Simulation summary

Within r2SCAN on r2SCAN+rVV10 geometries, a surface Rh atom (bonded to 9 Rh, and to N and Zr of the adsorbate; 0.2 Å above the adsorbate-free surface's top heavy atom; one of 3 alike) beside intact adsorbed Zr(NMe2)4 on bare (111)-oriented rhodium surface (1.01 nm⁻² coverage) is found to have a Bader charge of Rh (ground state) of -0.02 e and a Bader charge of Rh (with the core hole, counting its charge) of -0.11 e.